Calculated properties

ordered BaSn1.5Ge0.5 (space group Pmm2); r²SCAN; Bader volume averaged over Ba sites 30.4 Å^3; Bader volume averaged over Sn sites 37.8 Å^3; Bader volume averaged over Ge sites 32.7 Å^3
Ca2Cu3In5 (space group Cmc2_1); r²SCAN; Bader volume averaged over Ca sites 14.2 Å^3; Bader volume averaged over Cu sites 19.2 Å^3; Bader volume averaged over In sites 25.2 Å^3
Sc4TcTl3 (space group P4/mmm); r²SCAN; Bader volume averaged over Sc sites 12.5 Å^3; Bader volume averaged over Tc sites 26.1 Å^3; Bader volume averaged over Tl sites 31.7 Å^3
SrPt3Rh4O12 (space group Im-3); r²SCAN; Bader volume averaged over Sr sites 14.5 Å^3; Bader volume averaged over Pt sites 14.6 Å^3; Bader volume averaged over Rh sites 11.2 Å^3; Bader volume averaged over O sites 9.7 Å^3
Ca6MgAl (space group I4/mmm); r²SCAN; Bader volume averaged over Ca sites 28.8 Å^3; Bader volume averaged over Mg sites 51.6 Å^3; Bader volume averaged over Al sites 59.1 Å^3
K2Zn2MnTe4 (space group C2/m); r²SCAN+rVV10; Bader volume averaged over K sites 22.4 Å^3; Bader volume averaged over Zn sites 15.8 Å^3; Bader volume averaged over Mn sites 14.9 Å^3; Bader volume averaged over Te sites 44.3 Å^3
AgIr3O9 (space group P2_1/m); r²SCAN; Bader volume averaged over Ag sites 15.1 Å^3; Bader volume averaged over Ir sites 11.1 Å^3; Bader volume averaged over O sites 11.3 Å^3
Cs2SiTeSe2 (space group C2/m); r²SCAN+rVV10; Bader volume averaged over Cs sites 40.5 Å^3; Bader volume averaged over Si sites 11.1 Å^3; Bader volume averaged over Te sites 54.0 Å^3; Bader volume averaged over Se sites 42.5 Å^3
NbFeRh2 (space group P4/mmm); r²SCAN; Bader volume averaged over Nb sites 12.5 Å^3; Bader volume averaged over Fe sites 11.4 Å^3; Bader volume averaged over Rh sites 16.6 Å^3
ScNi2RhB (space group P4/mmm); r²SCAN; Bader volume averaged over Sc sites 10.2 Å^3; Bader volume averaged over Ni sites 13.3 Å^3; Bader volume averaged over Rh sites 18.0 Å^3; Bader volume averaged over B sites 7.1 Å^3
Ta3Se8Br6 (space group P-1); r²SCAN+rVV10; Bader volume averaged over Ta sites 12.7 Å^3; Bader volume averaged over Se sites 27.9 Å^3; Bader volume averaged over Br sites 35.8 Å^3
Mg2Zn2Ga3 (space group C2/m); r²SCAN; Bader volume averaged over Mg sites 7.1 Å^3; Bader volume averaged over Zn sites 23.3 Å^3; Bader volume averaged over Ga sites 21.4 Å^3